Simulation summary

Formula	Symmetry	Theory	Photon energy at which the direct absorption coefficient reaches 1 μm⁻¹ [eV]	Computed onset energy in excess of the band gap Eg [eV]	Photon energy at which the direct absorption coefficient reaches 10 μm⁻¹ [eV]	α_dir(589 nm) [per μm]	Ideal PCE at 0.5 μm absorber thickness (direct transitions only) [%]
hexagonal AuYS₂	P6₃/mmc	r²SCAN+rVV10 shifted to the HSE06 gap	3.48	0.89	3.55	0.00	1.0
KTlI2	R-3m	r²SCAN+rVV10 shifted to the HSE06 gap	3.99	0.24	4.50	0.00	0.1
triclinic PdAgBaF₆	P1	r²SCAN shifted to the HSE06 gap	2.81	0.07	3.28	0.00	4.7
KCo(HCO2)3	C2/c	r²SCAN+U shifted to the HSE06 gap	4.82	0.15	5.82	0.00	0.0
monoclinic AlNaTeS	Cc	r²SCAN+rVV10 shifted to the HSE06 gap	3.89	0.23	4.25	0.00	0.2
LiAl2SbO6	R3	r²SCAN shifted to the HSE06 gap	5.26	0.14	5.93	0.00	0.0
monoclinic Sn₂BaF₆	C2/c	r²SCAN shifted to the HSE06 gap	5.05	0.14	5.15	0.00	0.0
triclinic FeNaCsBr₄	P1̄	r²SCAN+U+rVV10 shifted to the HSE06 gap	3.88	0.30	4.93	0.00	0.2
orthorhombic MgLuCsSe₃	Cmcm	r²SCAN+rVV10 shifted to the HSE06 gap	3.44	0.10	4.07	0.00	1.4
Sr2SnVO6	P21/c	r²SCAN+U shifted to the HSE06 gap	2.95	0.18	3.08	0.00	3.6
triclinic C₂₀H₁₈N₂O₈	P1̄	r²SCAN+rVV10 shifted to the HSE06 gap	3.42	0.06	3.65	0.00	1.6
monoclinic KN₂SO₂F₅	P2₁/m	r²SCAN+rVV10 shifted to the HSE06 gap	5.54	0.05	5.83	0.00	0.0
monoclinic PtMgY₂O₆	P2₁/c	r²SCAN shifted to the HSE06 gap	4.17	0.21	4.54	0.00	0.0
triclinic K₂Np₃O₁₄Te₂	P1̄	r²SCAN shifted to the HSE06 gap	3.70	0.36	4.56	0.00	0.7
trigonal TlYS₂O₈	P3̄m1	r²SCAN shifted to the HSE06 gap	6.92	0.29	7.43	0.00	0.0
orthorhombic Li₂B₃O₄F₃	P2₁2₁2₁	r²SCAN shifted to the HSE06 gap	9.28	0.80	9.88	0.00	0.0
tetragonal InBa₃Se₄Br	I4/mcm	r²SCAN+rVV10 shifted to the HSE06 gap	3.61	0.46	3.86	0.00	0.8
triclinic C₁₂H₁₂N₂O₂S	P1̄	r²SCAN+rVV10 shifted to the HSE06 gap	2.89	0.15	3.02	0.00	5.5
orthorhombic CdLiK₂Cl₅	Cmc2₁	r²SCAN+rVV10 shifted to the HSE06 gap	5.38	0.21	6.05	0.00	0.0
monoclinic Cs₂SiB₄O₉	C2	r²SCAN shifted to the HSE06 gap	7.40	0.96	8.51	0.00	0.0
orthorhombic GaSrF₅	P2₁2₁2₁	r²SCAN shifted to the HSE06 gap	8.60	0.21	9.34	0.00	0.0
rhombohedral Hf₃CaNa₂O₈	R3m	r²SCAN shifted to the HSE06 gap	6.01	0.26	6.18	0.00	0.0
trigonal CaKAsCl₆	P312	r²SCAN+rVV10 shifted to the HSE06 gap	4.50	0.02	4.57	0.00	0.0
monoclinic C₁₂H₁₄Cl₂N₂O₂	C2/c	r²SCAN+rVV10 shifted to the HSE06 gap	5.19	0.14	5.22	0.00	0.0